{"formula": "6H-zinc sulphide (10-10) surface", "case": "4.3 Å thick", "xc": "HSE06@PBE", "calculated minimum direct band gap [eV]": 1.869, "lab value": "bulk ZnS (6H, P63mc): band gap = 3.84 eV"}
{"formula": "ordered Sn0.5Ge0.5O2 (010) surface", "sg": "Cmmm, #65", "case": "6.6 Å thick", "xc": "WC", "calculated minimum direct band gap [eV]": 1.281}
{"formula": "ordered SnSe0.5Te0.5 (11-20) surface", "sg": "R-3m, #166", "case": "4.3 Å thick", "xc": "HSE06", "calculated minimum direct band gap [eV]": 1.649}
{"formula": "potassium fluorotitanate", "sg": "P-3m1, #164", "xc": "PBE", "calculated minimum direct band gap [eV]": 4.981}
{"formula": "Pb3SnO4", "sg": "Pm, #6", "case": "two-dimensional (2D) nanosheet, 1 monolayer", "xc": "vdW-DF-C09", "calculated minimum direct band gap [eV]": 2.404}
{"formula": "ScGe2SbSe5", "sg": "P3m1", "xc": "r²SCAN", "calculated minimum direct band gap [eV]": 0.760}
{"formula": "Na2HgO2", "sg": "I4/mmm", "case": "(100) surface, 3.5 Å film", "xc": "HSE06@PBE", "calculated minimum direct band gap [eV]": 3.180}
{"formula": "wurtzite indium nitride (11-20) surface", "case": "7.2 Å thick", "xc": "PBE", "calculated minimum direct band gap [eV]": 0.602, "lab value": "bulk InN (wurtzite, P63mc): band gap = 0.7 eV (298 K, approximate)"}
{"formula": "ordered In0.5Ga0.5Se", "sg": "P3m1, #156", "xc": "r2SCAN+D3(BJ)", "calculated minimum direct band gap [eV]": 0.750}
{"formula": "Al5As4Sb", "sg": "I-4m2", "case": "(100) surface, 4.1 Å film", "xc": "HSE06", "calculated minimum direct band gap [eV]": 2.154}
{"formula": "LiCuO2 (100) surface", "sg": "C2/m, #12", "case": "10.0 Å thick", "xc": "HSEsol", "calculated minimum direct band gap [eV]": 2.489}
{"formula": "wurtzite magnesium telluride (11-20) surface", "case": "11.5 Å thick", "xc": "HSE06@PBE", "calculated minimum direct band gap [eV]": 3.345, "lab value": "bulk MgTe (β, wurtzite, P63mc): band gap = 3.49 eV (direct)"}